First-principles data

K2NbO3F (space group No. 107) | r²SCAN+rVV10 | static dielectric constant: 89.6